Computed values

formula; case; functional; remark; Arrhenius E_a of the reaction from the adsorbed state at 250 °C [eV]; log10[k(250 °C)/s⁻¹] for the adsorbed precursor state reacting; log k_b (base 10, backward reaction, s⁻¹) at 250 °C; Arrhenius activation energy for desorption of the gaseous product at 250 °C [eV]; 250 °C desorption rate constant of the gaseous product, as log10(k/s⁻¹); log10 of the reactive uptake coefficient at 250 °C
amorphous HfO2 with 6.7 F per nm²; "reaction F* + HfCl4 → Cl* + HfFCl3 at a full inhibitor layer of aniline (bound by aniline → aniline*; 3.3 per nm²), less one molecule per cell,, 1.19 nm² cell, gas at 10 Pa"; transition-state theory on rev-vdW-DF2//r2SCAN+rVV10; "not checked against measurements; one patch of a glass that a learned potential made; the slab has a lower form; with estimated vibrations"; 0.08; 12.4; 4.7; 1.60; 2.8; 0.0
amorphous SiO2 with 4.1 OH/nm²; "reaction O-H* + Al(iBu)3 → O-Al(iBu)2* + isobutane (Al(iBu)3 = triisobutylaluminium) at a full inhibitor layer of (dimethylamino)trimethylsilane (bound by SiMe3(NMe2) + H* → SiC3H9* + C2H7N; 2.8 per nm²), at a gas pressure of 10 Pa, in a 1.45 nm² simulation cell"; transition-state theory on optB88-vdW//r2SCAN+rVV10; "not checked against measurements; one patch of a glass that a learned potential made; the slab has a lower form; with estimated vibrations"; 1.67; -4.4; -15.6; 0.47; 10.8; -15.3